Calculated properties

- m-Hf$_{0.5}$Zr$_{0.5}$O$_2$ (001) slab in vacuum (P21/c, 2 cation layers), hafnium and zirconium occupying alternate planes, 2 H$_2$O added to each face of the 27 Å² cell: r2SCAN+rVV10 (remark: this method missed its lab check) E$_{surf}$ (mean of both faces, relative to the crystal and free H2O at 0 K) -0.06 J/m²
- (100)-cut slab of alpha-PbO$_2$-type SnO$_2$ (Pbcn) with 2 cationic layers and vacuum on both sides, hkl relative to a 4.7 Å × 5.7 Å × 5.2 Å cell, unpassivated: r2SCAN on r2SCAN+rVV10 geometries (remark: not checked against measurements) E$_{surf}$ (mean of both faces) 1.83 J/m², relative energy with respect to the bulk rutile phase (P42/mnm) 1764.0 meV per cation, ΔE$_{bulk}$ of the parent crystal vs. rutile (P42/mnm) 50.4 meV per cation, absolute value of the vacuum-level discontinuity across the film 0.00 eV
- polar o-phase (Pca21) HfO$_2$ (010) film with 6 layers of metal ions and vacuum on both sides, polar axis ∥ c, biaxial strain ε = -3%, uncapped: r2SCAN on r2SCAN+rVV10 geometries (remark: not checked against measurements; it may have no barrier to the lower form; only metastable) E$_{surf}$ (mean of both faces, relative to the equally strained crystal) 2.06 J/m², energy difference ΔE relative to the undeformed monoclinic (P21/c) bulk crystal 691.7 meV per cation, absolute value of the vacuum-level discontinuity across the film 0.00 eV
- free-standing La$_2$O$_3$ (0001) thin film of 4 cation layers (hexagonal, P-3m1), 1 oxygen each replaced by 2 fluorine on each side per 53 Å² cell, 2×2 in-plane supercell, Miller indices from a 3.9×3.9×6.1 Å cell: r2SCAN+rVV10 (remark: not checked against measurements; it may have no barrier to the lower form; only metastable) E$_{surf}$ (mean of both faces, relative to the crystal and free HF and H2O at 0 K) 0.25 J/m², energy relative to the bulk hexagonal (P-3m1) phase and free HF and H2O at 0 K 104.4 meV per cation, substitution energy per O replaced with 2 F, relative to the clean slab, with HF as reactant and H$_2$O as by-product (negative if exothermic) -2.411 eV, energy relative to the most stable structure found for this film 21 meV per cation, absolute value of the vacuum-level discontinuity across the film 0.07 eV, ΔIP vs. bare film (bulk VBM reference, mean of both surfaces) 0.05 eV
- (001)-cut slab of alpha-PbO$_2$-type GeO$_2$ (Pbcn) with 6 cationic layers and vacuum on both sides, 4.3 × 5.3 × 4.8 Å cell setting, 2×1 lateral supercell, uptake of 2 H$_2$O per 46 Å² of each surface: r2SCAN on r2SCAN+rVV10 geometries (remark: the same calculation in r2SCAN+rVV10 missed its lab check) E$_{surf}$ (mean of both faces, relative to the crystal and free H2O at 0 K) 0.45 J/m², energy of adsorption on the initially bare film, per H$_2$O (negative when energetically favoured) -1.399 eV
- 2-cation-layer free-standing (0001) slab of hexagonal wurtzite AlN (P63mc), 2×2 periodicity, ion pairs adsorbed at 3 per 33 Å², OH⁻ on the positive side and H⁺ on the negative side: r2SCAN+rVV10 (remark: not checked against measurements; it may have no barrier to the lower form; only metastable) E$_{surf}$ (mean of both faces, relative to the crystal and free H2O at 0 K) 0.14 J/m², formation energy from bulk wurtzite (P63mc) and free H$_2$O molecules at 0 K 74.8 meV per cation, energy relative to the most stable structure found for this film 160 meV per cation
- polar o-phase (Pca21) ZrO$_2$ (011) film with 4 layers of metal ions and vacuum on both sides, polar axis: c, cell area: 38 Å², adsorbed H$_2$O: 3 per face, H⁺ moved from positive to negative face: 1: r2SCAN on r2SCAN+rVV10 geometries (remark: not checked against measurements) E$_{surf}$ (mean of both faces, relative to the crystal and free H2O at 0 K) -0.18 J/m², formation energy relative to monoclinic P21/c bulk and gas-phase H$_2$O at 0 K -58.1 meV per cation
- Ir [Fm$\bar{3}$m, #225], (11 9 $\bar{1}$) facet, stepped surface with (110) terraces, unreconstructed: LDA on rescaled PBEsol geometries (remark: not checked against measurements) E$_{surf}$ 3.55 J/m²
- Co (40$\bar{4}$3) [P6$_3$/mmc, #194], vicinal, unreconstructed, terrace plane: (10$\bar{1}$1), terrace termination: short d$_{12}$, edge termination: lowest PBEsol energy, min. CN: 8 (Co): r2SCAN+rVV10 on rescaled PBEsol geometries (remark: not checked against measurements; a single point with large forces left, so relaxing it would change the energy) E$_{surf}$ 2.86 J/m²; vs measured: Co (phase not stated): mean surface energy = 2.282 J/m² (high temperature, printed temperature unit doubtful)
- freestanding anatase-phase (I41/amd) TiO$_2$ nanosheet with (110) faces and 12 cation layers, H$_2$O coverage of 3 per 25 Å² on each side: PBEsol on r2SCAN+rVV10 geometries (remark: the same calculation in r2SCAN+rVV10 missed its lab check) E$_{surf}$ (mean of both faces, relative to the crystal and free H2O at 0 K) -0.81 J/m², energy of adsorption on the initially bare film, per H$_2$O (negative when energetically favoured) -1.059 eV
- W [Im-3m], (734) surface, unreconstructed, vicinal to (211): LDA on rescaled PBEsol geometries (remark: not checked against measurements) E$_{surf}$ 3.92 J/m²; vs measured: W (Im-3m): mean surface energy = 2.8 J/m² (crystal-vapor)
- free-standing β-Ga$_2$O$_3$ (010) slab (C2/m phase) with 10 cation layers, indices referred to a 12.2 × 3.0 × 5.8 Å cell, in-plane lattice parameters optimized, as-cut areas used, clean surfaces: r2SCAN on r2SCAN+rVV10 geometries (remark: not checked against measurements) E$_{surf}$ (mean of both faces) 1.50 J/m², energy referenced to β-phase (C2/m) bulk 322.6 meV per cation, absolute value of the vacuum-level discontinuity across the film 0.00 eV
- a free-standing (111) film of 5 cation layers cut from cubic (fluorite, Fm-3m) CeO2, with 3 × (O replaced by 2 F) on each face per 51 Å² cell: LDA on r2SCAN+rVV10 geometries (remark: not checked against measurements) E$_{surf}$ (mean of both faces, relative to the crystal and free HF and H2O at 0 K) -0.45 J/m², energy relative to the bulk cubic (fluorite, Fm-3m) phase and free HF and H2O at 0 K -142.7 meV per cation, substitution energy per O replaced with 2 F, relative to the clean slab, with HF as reactant and H$_2$O as by-product (negative if exothermic) -1.557 eV, absolute value of the vacuum-level discontinuity across the film 0.00 eV
- zb-GaN (F-43m) (110) free-standing film of 10 cation layers, 4.5 × 4.5 × 4.5 Å cell setting, 2×2 lateral supercell, uptake of 6 H$_2$O per 57 Å² of each surface: one-shot HSE06 on r2SCAN+rVV10 orbitals and geometries (remark: the same calculation in r2SCAN+rVV10 missed its lab check) E$_{surf}$ (mean of both faces, relative to the crystal and free H2O at 0 K) -0.89 J/m², energy of adsorption on the initially bare film, per H$_2$O (negative when energetically favoured) -1.685 eV
- 10-cation-layer free-standing (0001) slab of hexagonal wurtzite ZnO (P63mc), 2×2 cell, 1 O²⁻ added on the positive face and 1 O²⁻ removed from the negative face per 36 Å² cell: r2SCAN+rVV10 (remark: not checked against measurements; the relaxation didn't fully converge; unsure, as the film's gap is nearly or fully closed in r2SCAN+rVV10) E$_{surf}$ (mean of both faces) 1.78 J/m², excess energy over wurtzite bulk (P63mc) 200.8 meV per cation, per-pair energy of adding charges to the surfaces of the bare film (negative means energetically favourable) -1.690 eV, vacuum level on the side the polarization points toward minus that on the opposite side 0.26 eV